Task: estimate the HSE06 result for PbY2Zn2 [P4/mbm, no. 127].
Answer: calculated band gap 0.00 eV

Q: What does PET-OMat-S (machine-learned potential) give for HfN2Sc [R-3m, no. 166]?
A: The bulk modulus is 223 GPa.

Q: What does BEEF-vdW give for a 2D form of Bi2F8Ni [C2/m, no. 12] (2-layer slab) (remark: not the ground state)?
A: The electron affinity is 6.43 eV.

Q: What does HSE06 give for C5Hf4Ti4 [R3m, no. 160]?
A: The energy of formation is -0.85 eV per atom.